{"formula": "Hf2IrAg intermetallic", "sg": "P4/mmm", "xc": "r²SCAN", "remark": "without LO-TO splitting", "highest zone-center phonon frequency [cm⁻¹]": 176}